Crystal & System & Theory & Remark & Result \\
\hline
α-cristobalite SiO₂(101) surface with 4.9 single silanol groups per nm² & band of the bend of CH bonded to two C and Hf (mixed with the C-C stretch of CH bonded to two C and Hf; the highest in wavenumber of 6 such; 2 modes per cell) at the reacting site after the step O-H* + HfCp(NMe2)3 → O-Hf(C5H5)(NMe2)2* + HNMe2, A_cell = 1.6 nm² & r²SCAN+rVV10 & such values missed their lab check in r2SCAN+rVV10; the product may have lower forms & ω_harm (intensity-weighted mean) 1466 cm⁻¹; harmonic frequency with H replaced by D 1349 cm⁻¹ \\
clean Si(001)-(2×1) surface & band of the wag of BH2 bonded to Si (one mode per cell) at the reacting site after the step BH3(g) → BH2* + H* (at the two atoms of one dimer (bare Si and bare Si)), A_cell = 2.4 nm² & r²SCAN+rVV10 & the product may have lower forms & harmonic normal-mode frequency 859 cm⁻¹; harmonic frequency with H replaced by D 666 cm⁻¹ \\
β-Si₃N₄(0001) with 6.0 NH₂/nm² and 6.0 NH/nm² & band of the rock of CH3 bonded to O (mixed with the bend of NH bonded to two Si; 7 modes per cell) at the reacting site after the step N-H* + Hf(OMe)4 → N-Hf(OMe)3* + MeOH, A_cell = 1.5 nm² & r²SCAN+rVV10 & such values missed their lab check in r2SCAN+rVV10; the product may have lower forms & ω_harm (intensity-weighted mean) 1181 cm⁻¹; harmonic frequency with H replaced by D 939 cm⁻¹ \\